Simulation summary

[MACE-MPA-0 (machine-learned potential)] CoCdC₄N₄Se₄ (space group #82) (remark: doubtful: it relaxed to a cell whose proportions differ from the given one's by over 8%): heat of formation = 0.2 eV atom⁻¹
[r2SCAN+D3(BJ)+SOC] ScSiS₃ (space group #162): computed lowest direct bandgap = 1.348 eV
[GGA-PBEsol] HfCu₂Cs₂Se₄ (space group #21): heat of formation = -1.0 eV atom⁻¹
[GGA-PBEsol] CuNi₂Se₆ (space group #12), -1% strain applied along the [010] axis: DOS near EF (about ±0.2 eV) = 0.531 states/eV per atom, strain-induced change in total energy = 0.591 meV per atom, uniaxial stress (+ tensile, − compressive) = -1.191 GPa
[evGW0@r2SCAN] LaBaNaBr₆ (space group #143): computed band gap Eg = 6.7 eV
[DFT-LDA] Hg₂Mg₂SSe₃ (space group #156), keeping the Mg₂Cd₂SSe₃ lattice (remark: doubtful: the gap is so narrow that the bands may be crossed or inverted): computed band gap Eg = 0.1 eV
[PBEsol+D3(BJ)] SiCl₄ (space group #217), at a pressure of 0.5 GPa: CBM effective mass = 0.80 m₀
[r²SCAN] VMo2NbO8 (space group P2/m): shortest O nearest-neighbour distance = 1.918 Å, d_max from O to its first coordination shell = 2.042 Å
[OFR2] Fe₂MnScC (space group #123): DOS near EF (about ±0.2 eV) = 0.750 states/eV per atom, spin polarization ratio near the Fermi energy = -76.41 %, largest local magnetic moment (spin contribution) = 1.851 Bohr magnetons
[GGA-PBEsol] YFe2 (space group Fd-3m): softest optical mode frequency at q = 0 (negative if unstable) = 151.5 cm-1
[PET-OMat-S (machine-learned potential)] Zn₃Ru₃Sc₆BC₂ (space group #12): softest optical mode frequency at q = 0 (negative if unstable) = -42.23 cm-1
[PET-OMAD-S+D3(BJ) (machine-learned potential)] Ga2SbP (space group Pmc21): polycrystalline shear modulus in the Voigt-Reuss-Hill approximation = 35.47 GPa, E_Hill = 90.58 GPa, Hill-averaged Poisson ratio = 0.277, hardness (Vickers, empirical estimate) = 5.356 GPa, longitudinal wave velocity of the polycrystalline aggregate = 4.683 km/s, polycrystalline transverse sound velocity = 2.602 km/s
[PET-OMat-S (machine-learned potential)] MoHf₅C₄N₂ (space group #12): V/N = 12 Å³/atom
[GGA-PBEsol] Cd₃Y₂Si₂ (space group #12): DOS near EF (about ±0.2 eV) = 0.441 states/eV per atom, polycrystalline shear modulus in the Voigt-Reuss-Hill approximation = 44.97 GPa, E_Hill = 113.8 GPa, Hill-averaged Poisson ratio = 0.266, longitudinal wave velocity of the polycrystalline aggregate = 4.640 km/s, polycrystalline transverse sound velocity = 2.622 km/s
[PET-OMAD-S (machine-learned potential)] ScCuMg₂S₄ (space group #42): V/N = 21 Å³/atom
[PET-OMat-S+D3(BJ) (machine-learned potential)] Rb2CaMgSb2 (space group P-4m2): heat of formation = -0.7 eV atom⁻¹
[r²SCAN] NbVNi12In2 (space group I4/mmm): DOS near EF (about ±0.4 eV) = 0.547 states/eV per atom
[HSEsol] CdNi₃ (space group #25), keeping the Ni₃Ag lattice: computed band gap Eg = 0.0 eV
[r²SCAN] Zn₄IrMn (space group #12), +0.5% strain applied along the [100] axis: d_max from Mn to its first coordination shell = 2.786 Å, mean lateral strain ε_lat = -0.138 %
[HISS] CoZrSi (space group #62), +3% (100) biaxial strain: DOS near EF (about ±0.4 eV) = 0.430 states/eV per atom, strain-induced change in total energy = 30.06 meV per atom, average of the two in-plane principal stresses (tension taken as positive) = 10.65 GPa
[TASK] MgNa₂SiS₄ (space group #121): hole eff. mass (directional harmonic avg.) = 1.023 m₀
[GFN1-xTB (tight binding)] CoSi (space group C2/m): V/N = 12 Å³/atom
[r²SCAN] GaCoV₂ (space group #40): volumetric mass density = 7.685 g/cm³, mean NN distance = 2.343 Å, lattice parameter a = 4.564 Å, length of lattice vector b = 6.611 Å, c = 6.604 Å, avg. NN distance at the Co site (14 neighbors) = 2.693 Å
[rev-vdW-DF2] WNb3S7Te (space group Pm): heat of formation = -1.0 eV atom⁻¹
[r²SCAN] Zn₂KCsAs₂ (space group #164): Debye temperature from elastic wave velocities = 256.1 K
[HSEsol] AlIn₃P₂Sb₂ (space group #42): computed band gap Eg = 0.6 eV
[HSE] Ta2VO6 (space group P42/mnm) (remark: not the ground state): largest local magnetic moment (spin contribution) = 2.113 Bohr magnetons, median optical transition energy E_med = 6.065 eV
[MS1] InBa₂O₃Br (space group #129): heat of formation = -2.4 eV atom⁻¹
[PBEsol+DMFT] hexagonal CrSi₂, -1% strain applied along the [112̄0] axis: largest persistent d-electron local moment in the paramagnet = 0.053 Bohr magnetons, largest instantaneous d-electron local moment = 1.798 Bohr magnetons
[GGA-PBEsol] AlSn₅Co₆ (space group #65): V/N = 14 Å³/atom
[GGA-PBEsol] Mg₂Pb₂SSe₃ (space group #99), at a pressure of 4.5 GPa: V/N = 22 Å³/atom
[HSE] Sn₃HfS₇Se (space group #160), -1.6% (0001) biaxial strain: lattice parameter a = 7.326 Å, c = 18.08 Å, volumetric mass density = 4.967 g/cm³, mean NN distance = 2.563 Å, shortest S nearest-neighbour distance = 2.545 Å, d_max from S to its first coordination shell = 2.568 Å